Calculated properties

gaseous As(OMe)3, name: trimethoxyarsine
functional: ωB97M-V//ωB97X-D3(BJ)
O 2p character of the vertically ionized orbital: 55 %
As 4p character of the vertically ionized orbital: 19 %
As 4s character of the vertically ionized orbital: 12 %
H 1s character of the vertically ionized orbital: 6 %
C 2p character of the vertically ionized orbital: 4 %
r.m.s. radius of the orbital that loses an electron on vertical ionisation: 1.9 Å